monoclinic NaBiO2 in No. 11, (001) surface plane, 12.9 Å thin film by r2SCAN meta-GGA (remark: doubtful: the cells may differ in a second way, such as a distortion that only some of them made, so their differences needn't come from the stated change) → ionization energy 4.48 eV
monoclinic Na3Li3Cl4I2 in No. 10, (110) surface plane, 3.5 Å thin film by DFT (PBEsol) → mean distance to the nearest neighbour 2.437 Å, distance between the film's outermost nuclei 2.846 Å, shortest distance between two atoms 2.196 Å